Relaxed structures from a DFT study of W on Si's site at the Si core of the 90° Shockley partial in SiC (F-43m)

They can include metastable forms and reference structures, such as a clean host or a free molecule. Learned potentials proposed many of the starting structures, and made any amorphous part.

The defect in the dipole's cell (C288Si287W, net moment 2 μB), relaxed in r2SCAN:
576
Lattice="15.0888 -15.1411 0.0158 16.9147 15.1411 -0.0209 0 0 12.3218" pbc="T T T"
Si 17.458 -12.286 0.011
C 12.054 -10.415 0.01
Si 13.837 -9.779 0.009
C 8.439 -7.886 0.016
C 13.824 -7.884 0.006
Si 15.608 -7.254 0.006
C 15.645 -5.362 0.006
C 20.928 -5.383 0.007
Si 22.7 -4.787 0.023
Si 6.579 -4.705 0.007
Si 17.434 -4.734 0.004
C 22.754 -2.901 0.024
C 27.843 -2.916 0.007
C 17.545 -2.844 0.001
Si 2.863 -2.197 0.008
Si 14.062 -2.186 0
C 2.611 -0.309 0.03
C 14.316 -0.304 0.004
Si 0.808 0.321 0.003
Si 6.047 0.359 0.014
C 16.288 2.217 -0.002
C 27.268 2.158 0.005
Si 18.086 2.845 -0.006
Si 29.044 2.83 -0.007
Si 12.829 2.908 0
C 18.155 4.735 0.001
C 23.549 4.68 0.028
C 12.868 4.772 0.005
Si 25.351 5.328 0.004
Si 14.631 5.382 0.003
Si 19.95 5.353 0.005
C 9.338 7.243 -0.003
C 14.634 7.259 0.006
C 19.961 7.251 0.002
Si 11.102 7.853 0.02
Si 16.398 7.889 0
Si 21.748 7.882 0.006
C 11.08 9.715 0.047
C 16.358 9.775 -0.005
C 21.715 9.782 -0.006
Si 12.825 10.356 0.005
Si 18.121 10.409 -0.008
C 18.022 12.298 -0.017
Si 14.468 12.908 -0.018
Si 10.941 0.519 0.14
Si 23.546 2.755 0.065
Si 24.524 -2.324 0.17
C 25.058 -0.5 0.606
Si 8.833 0.485 1.153
C 26.591 -0.493 1.316
C 9.197 -2.812 1.434
C 13.052 -12.935 1.546
Si 14.814 -12.296 1.55
C 14.739 -10.407 1.548
C 20.032 -10.371 1.531
Si 16.506 -9.772 1.547
C 11.129 -7.887 1.547
C 16.491 -7.885 1.545
C 21.776 -7.886 1.538
Si 12.93 -7.255 1.549
Si 18.262 -7.252 1.544
C 12.968 -5.352 1.549
C 18.293 -5.37 1.544
C 7.513 -5.333 1.546
Si 20.068 -4.755 1.546
Si 9.317 -4.701 1.508
Si 14.774 -4.726 1.547
C 20.153 -2.87 1.54
Si 16.707 -2.202 1.541
W 11.188 -2.128 1.502
C 22.175 -0.382 1.49
C 16.949 -0.315 1.528
Si 18.77 0.312 1.499
Si 30.172 0.312 1.511
C 3.261 2.227 1.533
C 18.966 2.2 1.529
C 8.455 2.304 1.464
C 13.673 2.253 1.543
Si 20.798 2.803 1.534
Si 4.984 2.899 1.516
Si 15.442 2.867 1.542
Si 10.2 2.951 1.525
C 15.503 4.749 1.543
C 20.845 4.706 1.543
C 26.244 4.666 1.539
C 10.219 4.799 1.538
Si 6.698 5.398 1.508
Si 11.989 5.385 1.545
Si 17.279 5.374 1.541
C 22.655 7.24 1.549
C 17.289 7.263 1.541
Si 13.746 7.875 1.547
Si 19.068 7.891 1.54
C 13.711 9.751 1.549
C 19.033 9.786 1.535
Si 15.459 10.396 1.536
Si 20.81 10.427 1.534
C 15.366 12.281 1.524
Si 17.104 12.93 1.523
C 16.885 14.821 1.518
Si 11.131 -9.804 1.551
Si 23.546 -7.294 1.55
Si 7.528 -7.249 1.558
C 23.542 -5.446 1.559
Si 25.29 -4.838 1.625
C 3.808 -2.817 1.554
C 14.888 -2.832 1.55
Si 21.927 -2.273 1.554
Si 26.964 -2.329 1.555
Si 5.586 -2.15 1.565
C 5.33 -0.261 1.609
C 11.829 -0.163 1.607
Si 3.477 0.342 1.562
Si 13.558 0.374 1.566
Si 26.27 2.727 1.552
Si 22.65 5.322 1.567
C 11.987 7.246 1.557
C 25.263 -2.995 1.715
C 24.386 2.107 1.657
Si 23.923 0.232 1.869
C 9.126 -0.314 2.873
Si 8.539 -2.135 3.027
C 29.277 -0.336 3.01
Si 21.346 0.268 3.02
Si 27.402 0.265 2.963
Si 7.584 2.938 3.012
C 7.582 4.795 3.042
C 15.715 -12.927 3.088
Si 17.465 -12.287 3.091
C 12.051 -10.422 3.088
C 17.396 -10.403 3.086
Si 13.835 -9.783 3.087
Si 19.151 -9.763 3.08
C 8.439 -7.888 3.095
C 13.824 -7.888 3.086
C 19.132 -7.89 3.083
Si 15.608 -7.256 3.085
Si 20.896 -7.276 3.08
Si 10.234 -7.233 3.084
C 15.647 -5.365 3.085
C 20.904 -5.418 3.085
C 10.249 -5.303 3.068
Si 22.67 -4.846 3.092
Si 12.082 -4.703 3.089
Si 17.434 -4.735 3.084
Si 6.634 -4.649 3.094
C 22.678 -3.02 3.09
C 27.846 -2.902 3.102
C 17.542 -2.847 3.082
C 6.603 -2.677 3.103
Si 2.857 -2.199 3.089
Si 14.05 -2.177 3.1
Si 19.331 -2.223 3.078
C 2.621 -0.308 3.087
C 14.326 -0.297 3.119
C 19.554 -0.335 3.058
Si 0.821 0.322 3.07
Si 16.125 0.329 3.091
Si 10.893 0.379 3.103
C 16.296 2.217 3.08
C 21.662 2.156 3.097
C 27.244 2.164 3.065
C 5.828 2.343 3.067
C 11.016 2.265 3.069
Si 18.094 2.843 3.075
Si 29.033 2.819 3.06
Si 12.797 2.867 3.078
C 12.848 4.745 3.085
C 18.161 4.737 3.079
C 23.546 4.68 3.129
Si 25.352 5.326 3.087
Si 9.342 5.401 3.074
Si 14.621 5.369 3.083
Si 19.957 5.357 3.083
C 14.628 7.248 3.086
C 9.337 7.253 3.083
C 19.972 7.262 3.08
Si 11.106 7.848 3.103
Si 16.394 7.884 3.081
Si 21.765 7.9 3.085
C 11.089 9.7 3.13
C 16.355 9.771 3.077
C 21.748 9.823 3.076
Si 12.824 10.359 3.095
Si 18.118 10.406 3.074
C 18.018 12.295 3.064
Si 14.462 12.917 3.056
C 12.207 -2.8 3.16
Si 6.021 0.491 3.207
Si 23.535 2.756 3.186
Si 24.358 -2.348 3.267
C 23.847 -0.514 3.731
Si 8.128 0.494 4.241
C 22.309 -0.502 4.405
C 26.734 -0.38 4.548
C 8.445 2.31 4.547
C 13.038 -12.938 4.622
Si 14.809 -12.301 4.627
C 14.735 -10.41 4.628
C 20.031 -10.367 4.629
Si 11.15 -9.781 4.629
Si 16.504 -9.775 4.626
C 11.14 -7.874 4.623
C 16.489 -7.888 4.626
C 21.778 -7.884 4.621
Si 12.936 -7.251 4.626
Si 18.26 -7.256 4.623
Si 23.546 -7.283 4.638
Si 7.541 -7.234 4.636
C 12.973 -5.356 4.626
C 18.289 -5.377 4.624
C 23.544 -5.429 4.645
C 7.543 -5.303 4.631
Si 20.062 -4.768 4.623
Si 9.36 -4.665 4.623
Si 14.778 -4.728 4.625
C 20.14 -2.894 4.622
C 3.792 -2.834 4.627
C 14.902 -2.839 4.632
C 9.393 -2.739 4.616
Si 21.91 -2.329 4.612
Si 26.959 -2.272 4.632
Si 16.71 -2.203 4.626
Si 5.555 -2.15 4.633
C 16.953 -0.317 4.626
Si 3.419 0.335 4.644
Si 18.752 0.315 4.606
Si 30.152 0.309 4.57
C 3.255 2.228 4.62
C 13.641 2.227 4.622
C 18.955 2.206 4.619
Si 15.428 2.85 4.618
Si 20.779 2.819 4.622
Si 26.34 2.807 4.637
Si 4.981 2.905 4.618
Si 10.195 2.913 4.604
C 15.494 4.737 4.622
C 20.841 4.72 4.628
C 26.28 4.711 4.622
C 10.214 4.775 4.613
Si 22.648 5.34 4.649
Si 6.7 5.396 4.592
Si 11.983 5.375 4.628
Si 17.275 5.366 4.62
C 11.985 7.239 4.639
C 17.287 7.256 4.62
C 22.662 7.258 4.63
Si 13.746 7.869 4.628
Si 19.066 7.886 4.62
C 13.713 9.743 4.628
C 19.03 9.779 4.614
Si 15.458 10.397 4.616
Si 20.806 10.42 4.615
C 15.365 12.287 4.602
Si 17.105 12.932 4.602
C 16.887 14.824 4.583
Si 25.3 -4.826 4.684
C 25.278 -2.974 4.74
Si 11.298 -2.142 4.673
C 5.167 -0.283 4.678
C 11.585 -0.257 4.704
Si 13.449 0.346 4.65
C 24.559 2.141 4.741
Si 24.99 0.259 4.954
C 7.83 -0.287 5.957
Si 21.519 0.259 6.05
Si 8.313 -2.142 6.093
C 19.643 -0.339 6.105
C 29.36 -0.339 6.125
Si 27.567 0.264 6.081
C 21.694 2.158 6.139
C 5.876 2.254 6.143
Si 7.591 2.928 6.1
C 7.58 4.786 6.127
Si 9.343 5.39 6.15
C 18.023 12.298 6.146
Si 14.467 12.908 6.143
C 15.709 -12.928 6.169
Si 17.459 -12.286 6.171
C 12.055 -10.415 6.171
C 17.395 -10.399 6.167
Si 13.838 -9.78 6.17
Si 19.149 -9.746 6.161
C 8.442 -7.881 6.177
C 13.825 -7.885 6.168
C 19.138 -7.872 6.163
Si 15.609 -7.255 6.167
Si 20.907 -7.257 6.161
Si 10.241 -7.24 6.164
C 15.647 -5.364 6.167
C 20.928 -5.383 6.167
C 10.271 -5.328 6.151
Si 22.7 -4.787 6.183
Si 6.596 -4.696 6.171
Si 12.09 -4.714 6.163
Si 17.435 -4.735 6.165
C 22.755 -2.901 6.185
C 27.843 -2.916 6.168
C 6.517 -2.805 6.166
C 12.197 -2.821 6.175
C 17.547 -2.846 6.165
Si 2.865 -2.197 6.172
Si 14.039 -2.195 6.166
Si 19.344 -2.222 6.155
C 2.614 -0.309 6.19
C 14.302 -0.311 6.168
Si 0.809 0.321 6.163
Si 16.101 0.324 6.154
Si 6.053 0.359 6.174
C 16.282 2.213 6.16
C 27.269 2.158 6.166
C 11.074 2.353 6.157
Si 18.084 2.844 6.156
Si 23.546 2.757 6.226
Si 29.044 2.83 6.154
Si 12.827 2.903 6.162
C 18.154 4.734 6.162
C 23.55 4.683 6.19
C 12.868 4.768 6.167
Si 25.352 5.332 6.165
Si 14.63 5.38 6.164
Si 19.95 5.355 6.166
C 9.338 7.244 6.159
C 14.634 7.257 6.167
C 19.964 7.253 6.163
Si 11.102 7.853 6.181
Si 16.398 7.888 6.161
Si 21.753 7.887 6.167
C 11.079 9.716 6.209
C 16.359 9.775 6.157
C 21.726 9.789 6.157
Si 12.825 10.356 6.167
Si 18.122 10.409 6.154
Si 24.524 -2.323 6.331
Si 10.921 0.509 6.305
C 25.058 -0.5 6.766
Si 8.818 0.504 7.326
C 26.591 -0.493 7.477
C 9.407 -2.732 7.609
C 8.45 2.317 7.626
C 13.053 -12.935 7.706
Si 14.815 -12.297 7.71
C 14.74 -10.408 7.708
C 20.031 -10.369 7.69
Si 11.132 -9.804 7.712
Si 16.507 -9.773 7.707
C 11.13 -7.886 7.707
C 16.493 -7.886 7.706
C 21.776 -7.885 7.698
Si 12.931 -7.255 7.708
Si 18.263 -7.253 7.705
Si 23.545 -7.292 7.711
Si 7.544 -7.23 7.719
C 12.968 -5.353 7.708
C 18.295 -5.371 7.705
C 23.541 -5.445 7.72
C 7.547 -5.297 7.708
Si 20.069 -4.755 7.707
Si 9.366 -4.66 7.669
Si 14.774 -4.73 7.707
C 20.155 -2.871 7.702
C 3.818 -2.813 7.715
C 14.885 -2.836 7.71
Si 21.928 -2.273 7.715
Si 26.964 -2.329 7.716
Si 16.703 -2.204 7.701
Si 5.604 -2.146 7.727
Si 11.338 -2.148 7.689
C 22.177 -0.382 7.651
C 16.944 -0.317 7.689
Si 3.479 0.342 7.722
Si 13.506 0.331 7.722
Si 18.768 0.311 7.66
Si 30.172 0.312 7.671
C 3.261 2.228 7.693
C 13.651 2.222 7.704
C 18.965 2.2 7.69
Si 26.27 2.728 7.713
Si 20.798 2.805 7.695
Si 4.983 2.902 7.676
Si 15.428 2.852 7.703
Si 10.201 2.951 7.687
C 15.496 4.738 7.704
C 20.848 4.71 7.704
C 26.245 4.667 7.7
C 10.219 4.799 7.7
Si 22.655 5.329 7.728
Si 6.697 5.399 7.668
Si 11.988 5.383 7.706
Si 17.275 5.369 7.702
C 11.987 7.245 7.718
C 17.289 7.26 7.702
C 22.666 7.253 7.71
Si 13.745 7.874 7.708
Si 19.069 7.891 7.701
C 13.71 9.75 7.71
C 19.036 9.787 7.696
Si 15.458 10.396 7.697
Si 20.816 10.431 7.695
C 15.365 12.281 7.684
Si 17.102 12.93 7.683
C 16.885 14.821 7.678
Si 25.29 -4.837 7.786
C 5.336 -0.258 7.77
C 11.761 -0.295 7.754
C 24.386 2.108 7.817
C 25.263 -2.994 7.876
Si 23.923 0.232 8.03
C 9.096 -0.277 9.055
Si 27.402 0.265 9.124
C 15.715 -12.927 9.249
C 12.051 -10.423 9.249
C 17.396 -10.403 9.247
Si 13.836 -9.785 9.247
Si 19.15 -9.762 9.242
C 13.826 -7.892 9.244
C 19.132 -7.89 9.244
Si 15.609 -7.258 9.245
Si 20.896 -7.277 9.242
Si 10.236 -7.231 9.245
C 15.648 -5.367 9.245
C 20.905 -5.419 9.247
C 10.255 -5.302 9.232
Si 12.081 -4.707 9.245
Si 17.434 -4.736 9.244
C 12.167 -2.806 9.247
C 17.543 -2.849 9.24
Si 2.855 -2.199 9.245
Si 19.332 -2.224 9.238
Si 8.597 -2.103 9.18
C 2.62 -0.307 9.245
C 19.554 -0.336 9.217
C 29.277 -0.336 9.171
Si 0.82 0.323 9.23
Si 16.113 0.325 9.247
Si 21.346 0.268 9.18
C 11.016 2.243 9.221
C 16.289 2.213 9.24
C 27.244 2.163 9.225
C 5.823 2.349 9.228
Si 18.09 2.842 9.235
Si 29.033 2.819 9.221
Si 7.579 2.945 9.175
Si 12.792 2.858 9.239
C 12.846 4.738 9.245
C 18.16 4.736 9.24
C 7.58 4.8 9.203
Si 25.353 5.328 9.247
Si 9.341 5.403 9.234
Si 14.618 5.364 9.244
Si 19.957 5.358 9.243
C 14.627 7.245 9.246
C 9.336 7.255 9.243
C 19.975 7.264 9.241
Si 16.393 7.883 9.242
Si 21.769 7.905 9.246
C 16.355 9.77 9.237
C 21.757 9.829 9.236
Si 18.118 10.406 9.233
C 18.016 12.295 9.222
Si 14.462 12.917 9.216
Si 17.465 -12.287 9.252
C 8.441 -7.883 9.257
Si 22.67 -4.846 9.254
Si 6.647 -4.637 9.253
C 22.678 -3.02 9.251
C 27.846 -2.903 9.263
C 6.637 -2.669 9.25
Si 14.031 -2.189 9.251
C 14.305 -0.306 9.273
Si 10.869 0.354 9.254
C 21.662 2.157 9.257
Si 23.535 2.758 9.346
C 23.547 4.682 9.289
Si 11.105 7.849 9.263
C 11.089 9.7 9.29
Si 12.824 10.359 9.255
Si 24.358 -2.348 9.428
Si 6.013 0.498 9.374
C 23.847 -0.514 9.893
Si 8.105 0.507 10.411
C 22.309 -0.502 10.566
C 26.734 -0.38 10.709
Si 30.152 0.309 10.73
C 8.439 2.318 10.71
C 16.886 14.824 10.743
C 13.038 -12.939 10.783
Si 14.809 -12.301 10.788
C 14.735 -10.411 10.789
C 20.03 -10.366 10.791
Si 11.15 -9.783 10.789
Si 16.504 -9.775 10.788
C 11.139 -7.876 10.783
C 16.489 -7.888 10.787
C 21.778 -7.883 10.783
Si 12.937 -7.257 10.782
Si 18.26 -7.257 10.784
Si 23.546 -7.283 10.799
Si 7.541 -7.234 10.798
C 12.975 -5.365 10.775
C 18.289 -5.377 10.786
C 23.543 -5.429 10.806
C 7.544 -5.302 10.794
Si 20.062 -4.769 10.785
Si 25.3 -4.826 10.845
Si 9.361 -4.663 10.785
Si 14.778 -4.731 10.784
C 20.139 -2.894 10.782
C 3.787 -2.834 10.777
C 14.9 -2.839 10.781
C 9.393 -2.733 10.78
Si 21.91 -2.329 10.773
Si 26.959 -2.272 10.793
Si 16.71 -2.204 10.78
Si 5.548 -2.149 10.778
Si 11.294 -2.143 10.787
C 5.158 -0.284 10.839
C 16.951 -0.317 10.781
Si 3.415 0.335 10.805
Si 13.45 0.345 10.81
Si 18.751 0.315 10.763
C 3.253 2.228 10.782
C 13.641 2.226 10.783
C 18.954 2.205 10.778
Si 15.428 2.849 10.779
Si 20.779 2.819 10.782
Si 26.34 2.806 10.798
Si 4.979 2.907 10.78
Si 10.193 2.909 10.756
C 15.494 4.737 10.783
C 20.841 4.72 10.788
C 26.279 4.71 10.782
C 10.213 4.773 10.767
Si 22.647 5.34 10.81
Si 6.699 5.397 10.755
Si 11.982 5.374 10.787
Si 17.275 5.366 10.78
C 11.985 7.238 10.799
C 17.286 7.256 10.781
C 22.662 7.258 10.791
Si 13.745 7.869 10.788
Si 19.065 7.885 10.78
C 13.713 9.743 10.788
C 19.028 9.778 10.773
Si 15.458 10.397 10.776
Si 20.804 10.419 10.772
C 15.365 12.286 10.762
Si 17.104 12.931 10.761
C 25.278 -2.974 10.901
C 11.592 -0.261 10.854
C 24.559 2.141 10.902
Si 24.99 0.259 11.115
C 7.819 -0.29 12.12
Si 8.246 -2.157 12.236
Si 21.518 0.259 12.21
Si 27.567 0.263 12.242
C 15.708 -12.927 12.331
C 17.395 -10.399 12.329
Si 19.149 -9.745 12.324
C 19.137 -7.872 12.325
Si 20.907 -7.257 12.323
Si 10.238 -7.245 12.324
C 10.265 -5.332 12.313
Si 12.095 -4.737 12.318
C 12.239 -2.85 12.258
C 6.472 -2.815 12.308
Si 19.343 -2.221 12.314
C 19.641 -0.338 12.264
C 29.36 -0.339 12.286
Si 16.111 0.328 12.312
C 21.693 2.157 12.299
C 5.874 2.253 12.305
C 11.07 2.366 12.308
Si 7.59 2.927 12.264
C 7.58 4.785 12.29
Si 9.344 5.388 12.309
